Calculated properties

Ag5F3I2 in Immm, external pressure of 1.5 GPa by MACE-MPA-0+D3(BJ) (machine-learned potential) -> average volume per atom 18.8 Å^3/atom